compound & space group & system & theory & average outward displacement of the defect's nearest neighbors [angstrom] & largest host-atom relaxation distance [angstrom] \\
\hline
SnSi4C5 & P3m1 & neutral Si vacancy (site 3 of 4), 30-atom cell & DFT (PBE) & 0.242 & 0.396 \\
triclinic Ge1 N2 O1 Si1 & P1, triclinic & neutral vacant N site (next to 2 Ge and 1 Si), supercell size: 30 atoms & r2SCAN meta-GGA & -0.106 & 0.319 \\
monoclinic Hf1 O8 Ta2 Zr1 & Pm, monoclinic & neutral vacant O site (next to 1 Hf, 1 Ta and 2 Zr), supercell size: 24 atoms & r2SCAN meta-GGA & -0.080 & 0.192 \\
hexagonal As1 Be2 K2 P1 & P$\bar{6}$m2, hexagonal & neutral Be-on-As antisite defect, supercell size: 24 atoms & DFT (PBEsol) & 0.015 & 0.015 \\